Computed values

At the PBE0-D3(BJ)//ωB97X-D3(BJ) level, the gas-phase dissociative ionization e⁻ + Mo(CO)4(PF3) → Mo(CO)3(PF3)⁺ + CO + 2 e⁻ (remark: not checked against measurements) shows a thermochemical threshold energy at 0 K of 9.88 eV.

At the B2GP-PLYP-D3(BJ)//ωB97X-D3(BJ) level, the gas-phase dissociative electron attachment e⁻ + Rh(C4H6) → Rh⁻ + 1,3-C4H6 (ligand: butadiene) (remark: not checked against measurements; an atom's spin-orbit lowering may be too small) shows a thermochemical threshold energy at 0 K of 1.20 eV.

At the ωB97M-V//ωB97X-D3(BJ) level, the gas-phase ion-pair formation e⁻ + MoCp(CO)(NO) → Mo(CO)(NO)⁺ + Cp⁻ + e⁻ (remark: not checked against measurements; the double hybrid and the other functionals disagree; spin-contaminated) shows a thermochemical threshold energy at 0 K of 9.68 eV.

At the B2GP-PLYP-D3(BJ)//ωB97X-D3(BJ) level, the gas-phase ion-pair formation e⁻ + C2H4 → CH2⁺ + CH2⁻ + e⁻ (parent molecule: ethylene) (remark: not checked against measurements) shows a thermochemical threshold energy at 0 K of 17.03 eV.

According to CCSD(T)//ωB97X-D3(BJ), the gas-phase dissociative electron attachment e⁻ + RuCl3Br → RuCl2Br + Cl⁻ (remark: not checked against measurements; some of this molecule's thresholds have a large triples correction; a ground state's spin is unsure) has a thermochemical threshold energy at 0 K of -1.13 eV.

At the ωB97M-V//ωB97X-D3(BJ) level, the gas-phase dissociative electron attachment e⁻ + SeH(CF3) → SeH + CF3⁻ (remark: not checked against measurements) shows a thermochemical threshold energy at 0 K of 0.90 eV.

According to CCSD(T)//ωB97X-D3(BJ), the gas-phase dissociative ionization e⁻ + Sb(SH) → Sb + SH⁺ + 2 e⁻ (remark: not checked against measurements) has a thermochemical threshold energy at 0 K of 12.58 eV.

According to r2SCAN-D4//ωB97X-D3(BJ), dissociative ionization of gaseous POCl₂ into POCl + Cl⁺ + 2 e⁻ by electron impact (remark: not checked against measurements) has a thermochemical threshold energy at 0 K of 15.00 eV.

At the B2GP-PLYP-D3(BJ)//ωB97X-D3(BJ) level, dissociative ionization of gaseous MoI₃ into MoI₂ + I⁺ + 2 e⁻ by electron impact (remark: not checked against measurements; includes a large, rough spin-orbit shift) shows a thermochemical threshold energy at 0 K of 13.06 eV.

According to B2GP-PLYP-D3(BJ)//ωB97X-D3(BJ), dissociative ionization of gaseous PH(NH₂) into P(NH₂) + H⁺ + 2 e⁻ by electron impact (remark: not checked against measurements; a structure keeps a stray imaginary mode; a ground state's spin is unsure) has a thermochemical threshold energy at 0 K of 16.73 eV.

According to r2SCAN-D4//ωB97X-D3(BJ), the gas-phase dissociative electron attachment e⁻ + HfH3 → HfH2⁻ + H (remark: not checked against measurements) has a thermochemical threshold energy at 0 K of 2.57 eV.

At the ωB97M-V//ωB97X-D3(BJ) level, e + RuCl₂Br₂ → Br + RuCl₂Br+ + 2e (dissociative ionization, gas phase) (remark: not checked against measurements; a ground state's spin is unsure) shows a thermochemical threshold energy at 0 K of 11.39 eV.